Calculated properties

We ran LAK on r²SCAN geometries on a Zn atom (bonded to 5 O; 2.01 Å from the defect) at an O vacancy (charge +2; the missing O was bonded to 2 Ga and 1 Zn; nearest metals Zn at 2.0 Å, Ga at 2.2 Å, Ga at 2.9 Å, Zn at 3.3 Å and Ga at 3.5 Å) in a-GaZnO (Ga:Zn = 1:1) (remark: such values missed their lab check; a learned potential made the glass) and found that its C_Q(⁶⁷Zn) is -15.8 MHz. When an O atom (of a hydroxyl; neighbours Zn at 1.98 Å (which has 4 O), Zn at 2.05 Å (4 O), Zn at 2.08 Å (4 O); H at 0.997 Å; 1.0 Å from the defect) at interstitial H (charge +1; as a hydroxyl; nearest metals Zn at 2.4 Å, Zn at 2.4 Å, Zn at 2.5 Å, Ga at 2.6 Å and Zn at 2.6 Å) in a-In–Ga–Zn–O with cation ratio In:Ga:Zn = 1:3:6 is calculated with LAK with a full core hole on r²SCAN geometries (remark: such values missed their lab check; a learned potential made the glass), the O K-edge XANES onset shift (same atom, with defect minus without) is 1.88 eV and the O K-edge XAS centroid shift vs. the same atom in the defect-free structure is 1.40 eV. When V_O–N complex near the a-Al₂O₃/a-InGaZn₄O₇ interface (0.2 Å into the amorphous Al2O3 from interface 1) is calculated with HSE (remark: one site in one model; the glass itself may hold the carrier; the passivant doesn't stay bonded at the defect; the defect moves or rebonds away from this site; includes a wider rearrangement of the stack; an unsure charge correction; this method missed its lab check), the Et − Ev (+5/+4), a-InGaZn₄O₇ is 0.83 eV. We ran HSE on V_O+N near the a-Al₂O₃/ZnO(11-20) interface (0.5 Å into the ZnO from interface 1) (remark: one site in one model) and found that its net spin moment of the cell at charge +2 is 1 μ_B, its d(N–O), shortest bond of the N atom, q = +2 is 1.391 Å, its q_IAO(N), charge state +2 is -0.55 e and its Hirshfeld spin population of the most spin-polarized atom, N, charge state +2 is 0.65 μ_B. When gaseous PtBr3 (name: platinum tribromide) is calculated with binary-encounter-Bethe (BEB) theory on G0W0 levels//ωB97X-D3(BJ) (remark: not checked against measurements), the total ionisation cross section σ_ion for 10 eV electrons is 0.0182 Å², the total ionisation cross section σ_ion for 12 eV electrons is 1.14 Å², the total ionisation cross section σ_ion for 15 eV electrons is 4.21 Å², the total ionisation cross section σ_ion for 20 eV electrons is 8.94 Å², the total ionisation cross section σ_ion for 30 eV electrons is 14.6 Å² and the total ionisation cross section σ_ion for 50 eV electrons is 18.6 Å². When the Cd–F complex (Cd_Ga–Fᵢ) in wurtzite GaN (charge -1, C1 but nearly Cs symmetry) is calculated with RPBE at r²SCAN's lattice, the average distance between the defect F atom and 2 neighboring Ga atoms is 2.034 Å. When Hf on La's site next to Hf on La's site in hexagonal La2O3 (P-3m1) (charge +1, spin 1/2, about C1 symmetry, nucleus: Hf with 6 O at 2.10 to 2.15 Å, part of the defect, 3.96 Å from the atom with the most spin) is calculated with HSE (remark: this charge is never the stable one), the Voronoi atomic spin population ρ is 0.005 electrons and the d-orbital spin population in the atom's PAW sphere is 0.003 electrons. We ran HSE06 on r²SCAN geometries on a Zn atom (bonded to 4 O; to 5 O without the defect; 2.62 Å from the defect) at interstitial H (charge -1; as H on metal; nearest metals Zn at 1.6 Å, In at 2.0 Å, Zn at 2.4 Å, Zn at 2.6 Å and Zn at 3.2 Å) in a-In–Ga–Zn–O with cation ratio In:Ga:Zn = 5:1:6 (remark: such values missed their lab check; a learned potential made the glass; usually not the lowest form at this charge; includes a lasting rearrangement of the glass) and found that its C_Q(⁶⁷Zn) is 15.0 MHz. We ran r²SCAN ΔSCF on r²SCAN+rVV10 geometries on a C atom (bonded to H and 3 F) of intact adsorbed CHF3 on clean anatase-TiO₂(101) slab (coverage 0.86 per nm²) (remark: its lab check passed, but had no case like this) and found that its BE(C 1s) relative to E_vac of the surface prior to adsorption (single-line experimental calibration) is 297.79 eV. When the gas-phase protolysis Ti(NH2)2Cl2 + NH3 → Ti(NH2)3Cl + HCl is calculated with ωB97X-D3(BJ), the reaction entropy ΔSr (298 K, 1 bar) is -10.2 J/(mol K) and the ΔZPE_rxn is -9.4 kJ/mol. We ran HSE06 at r²SCAN's lattice on the vacancy–F complex (V_Si–Fᵢ) in 4H-SiC (P6₃mc) (4H polytype, charge -3, Cs symmetry) and found that its length of the defect's F-C bond is 1.393 Å. When the S–vacancy complex (S_P–V_P) in cubic InP (F-43m) (charge +1, spin 1/2, about C1 symmetry, nucleus: In with 2 P at 2.63 to 2.71 Å and 2 In at 3.22 to 3.23 Å, 3.22 Å from the atom with the most spin) is calculated with r²SCAN on HSE06 geometries (remark: this charge is never the stable one; the isotropic part lacks core polarization; in a test radical the isotropic part was over 25% off the all-electron value), the isotropic part of the ¹¹⁵In hyperfine interaction is -300 MHz and the axial hyperfine parameter b for indium-115 (with A∥ = a + 2b) is 62.1 MHz. When the recoil ejection of HF from the surface of α-cristobalite SiO₂ (101) face, 4.9 single silanols per square nanometre, after adding 3.7 HF units per square nanometre (kick along the outward normal to the group HF as a whole, which has no covalent bonds to the surface and whose F lies 0.45 Å below the highest atom, 1.63 nm² cell at 0 K, one trajectory after a recoil of 1.359 eV) is calculated with r²SCAN molecular dynamics (remark: may be off, as the trajectory didn't conserve energy well), the increase in potential energy at t = 130.3 fs is 0.66 eV, the increase in potential energy at t = 164.8 fs is 0.70 eV, the increase in potential energy at t = 205.3 fs is 0.90 eV and the increase in potential energy at t = 328.3 fs is 1.05 eV. We ran LAK on r²SCAN geometries on an In atom (bonded to 6 O; 3.61 Å from the defect) at interstitial H (charge -1; as a hydroxyl; nearest metals Ga at 2.4 Å, In at 2.7 Å, Ga at 2.8 Å, Ga at 3.0 Å and Ga at 3.0 Å) in a-In–Ga–Zn–O with cation ratio In:Ga:Zn = 3:2:1 (remark: such values missed their lab check, which had only other elements; a learned potential made the glass; metals trap two of the electrons, and in HSE06 such forms are almost never as stable as charge +1) and found that its ¹¹⁵In NQCC (C_Q) is -284 MHz. We ran RPBE on a regular Al-O bond near the interface of orthorhombic HfO2(100) on amorphous Al2O3 (1.1 Å into the amorphous Al2O3 from interface 1, total charge 0, reaction: Al-O + H2 → Al-H + H-O) (remark: one path at one site in one model; may include a change elsewhere in the stack; not checked against measurements) and found that its IS energy referenced to the separated reactants, neutral site and gas-phase H₂ is 2.36 eV and its EFS relative to neutral site + H₂(g) is 2.48 eV. We ran r²SCAN+rVV10 on a surface O atom (bonded to Hf, and to Si of the adsorbate; accepting an H bond from O; 0.1 Å above the adsorbate-free surface's top heavy atom) beside reacted SiMe2Cl2 (split into C2H6ClSi (on Hf and O) and Cl (on Hf)) on surface-hydroxylated m-HfO₂(-111) (2.3 OH_t and 2.3 OH_br per nm²) (coverage 0.76 per nm²) (remark: other products may be lower) and found that its length of the O–Hf bond is 2.05 Å, its surface–adsorbate O–Si bond length is 1.61 Å and its H···acceptor distance of the hydrogen bond accepted from O is 2.10 Å.